When a Si dangling bond (backed by three Si, a centre of the Pb family) near the interface of SiO2/Si(001) (model 4) (1.3 Å into the Si from interface 1, total charge 0, reaction: Si• + H2 → Si-H + H) is calculated with LC-ωPBE (remark: one path at one site in one model; the same calculation in HSE06 missed its lab check), the reaction energy from separated reactants to separated products is 1.00 eV.
When a defect pair of Ga at the Hf position and C at the O position (Ga_Hf–C_O) in ZrHfO4 (Pc, #7) (polar orthorhombic phase, Hf and Zr in alternate (001) planes, charge 0, spin 1/2, on the O site with 2 Hf and 1 Zr at a mean 2.11 Å, about C1 symmetry, nucleus: C with 1 O at 1.44 Å, 1 Ga at 1.90 Å and 1 Zr at 2.31 Å, part of the defect and with the most spin) is calculated with DFT-HSE06 (remark: this charge is never the stable one), the principal ¹³C hyperfine value (smallest in size) is 19.7 MHz, the principal ¹³C hyperfine value (middle in size) is 25.8 MHz, the principal ¹³C hyperfine value (largest in size) is 232 MHz and the core-polarization part of the isotropic ¹³C hyperfine coupling is -81.1 MHz.
When the (553) surface of TiN (Fm-3m) (unreconstructed, vicinal to Ti-ended (111), second lowest-energy edge termination in PBEsol at midway chemical potentials, whose least coordinated atom is Ti with 2 neighbours, with 0.33 fewer N atoms per period than the crystal and its terraces would have) is calculated with DFT-PBEsol (remark: not checked against measurements), the surface energy (chemical potentials midway between the pure elements' limits) is 4.18 J/m2.
When the removal of one surface atom as AlF3(g) on rearranged form of fluorinated α-Al2O3(1-102), with terminal F and bridging F, after adsorbing 6.6 HF per nm² (surface unit cell of 1.22 nm²) is calculated with RPBE//r2SCAN+rVV10 (remark: not checked against measurements; a rebuilt layer, which a real surface needn't reach; an upper bound), the removal energy (at the easiest site found, with any ligands taken from the surface) is 1.76 eV.